First-principles data

r²SCAN+rVV10 run on wurtzite-type GaN with zinc substituted on 8.33% and zirconium on 8.33% of the cation sites, (0001) film, 0% biaxial strain, one Ga₄₀Zn₄Zr₄N₄₈ SQS finished: average Z*_Born(Ga) for directions perpendicular to c = 2.68 e, average cc component of the Born effective charge tensor of Ga = 2.80 e, average Z*_Born(Zn) for directions perpendicular to c = 1.92 e, average cc component of the Born effective charge tensor of Zn = 2.11 e, average Z*_Born(Zr) for directions perpendicular to c = 3.83 e, average cc component of the Born effective charge tensor of Zr = 4.44 e
r²SCAN+rVV10 run on wurtzite GaN with Ca on 16.7% of the cation sites and Ta on 8.33% of the cation sites, stress-free, one quasi-random Ga36Ca8Ta4N48 cell finished: average Z*_Born(Ga) for directions perpendicular to c = 2.72 e, average cc component of the Born effective charge tensor of Ga = 2.80 e, average Z*_Born(Ca) for directions perpendicular to c = 2.17 e, average cc component of the Born effective charge tensor of Ca = 2.31 e, average Z*_Born(Ta) for directions perpendicular to c = 3.68 e, average cc component of the Born effective charge tensor of Ta = 4.01 e